Calculated properties

When a C atom (in a molecule with no bond to the surface; bonded to O and 3 C) of intact adsorbed tBuOH on amorphous SiO2 with 4.1 OH per nm² (coverage 0.69 per nm²) is calculated with PBEsol ΔSCF on r²SCAN+rVV10 geometries (remark: not checked against measurements; one small patch, and a learned potential made the glass; the surface is metastable, as it has a lower form), the core-level C 1s binding-energy shift (relative to C bonded to O and 3 C in gaseous tBuOH) is 0.06 eV.